Calculated properties

melt-quenched amorphous InGaZnO₄ (quench rate 270 K/ps), Zn atom (bonded to 5 O; to 4 O without the defect; 2.58 Å from the defect) at interstitial H (charge -1; as a hydroxyl; nearest metals Ga at 2.6 Å, Zn at 2.6 Å, Ga at 2.7 Å, Zn at 2.7 Å and In at 3.0 Å)
functional: LAK on r2SCAN geometries
remark: such values missed their lab check; a learned potential made the glass; it may ionize in a larger cell; metals trap two of the electrons, and in HSE06 such forms are almost never as stable as charge +1; includes a lasting rearrangement of the glass
quadrupole coupling C_Q of ⁶⁷Zn: -21.4 MHz